First-principles data

According to DFT-PBE, NaFeF3 (space group Cmcm, no. 63) has a density ρ of 3.68 g/cc, a ΔE vs. competing phases of 73 meV/atom and an atomisation energy per atom of 4.13 eV/atom.
At the r2SCAN+rVV10 level, CsRbV2H6 (space group P-6m2, no. 187) shows a density ρ of 3.29 g/cc, a ΔE vs. competing phases of -29 meV/atom and an atomisation energy per atom of 2.90 eV/atom.
At the hybrid DFT (HSE06) level, thortveitite-type Ca2As2O7 (space group C2/m) shows a theoretical bandgap energy of 5.7 eV.
At the rev-vdW-DF2 level, Th2SeS3 (space group Pmc21) shows a net spin moment of 0.0 μ_B/atom.
At the DFT (r2SCAN) level, WReB8 (space group P-6m2, no. 187) shows a volume of 8 Å^3/atom.
At the DFT (r2SCAN) level, Au2Ti4N3 (space group P-3m1, no. 164) shows a net spin moment of 0.0 μ_B/atom.
According to r2SCAN+rVV10, LiCaBi (space group P63mc, no. 186) has a B_0 of 36 GPa.
According to DFT-PBE, HfSe2 (space group P-3m1, no. 164) has a heat of formation of -1.3 eV/atom.
According to DFT (r2SCAN), KIrCl2F4 (space group P42/mcm) has a theoretical lowest direct bandgap of 0.44 eV.
At the hybrid DFT (HSE06) level, SrMgGe (space group Pnma) shows a theoretical bandgap energy of 0.4 eV.
According to PBEsol+DMFT at 600 K, Sr4Fe3ZrO12 (space group R-3, no. 148) has a proportion of states on the magnetic ions at that gap's poorer edge of 0.0 %.
At the DFT (r2SCAN) level, Cs2Ba2BiI3 (space group R-3m) shows a heat of formation of -1.7 eV/atom.
At the r2SCAN+rVV10 level, LiPbCl3 (space group Ia-3, no. 206) shows a net spin moment of 0.0 μ_B/atom.
According to DFT (r2SCAN), Os4Pt (space group P63/mmc, no. 194) has a shear modulus μ of 194 GPa and a Young modulus of 499 GPa.
According to DFT (r2SCAN), Be4OF6 (space group C2) has a volume of 10 Å^3/atom.
At the a test of r2SCAN+rVV10's magnetic order (no splitting calculated) level, CsMnAs (space group P4/nmm, no. 129) shows an average altermagnetic spin splitting (HSE06) of 0.000 eV.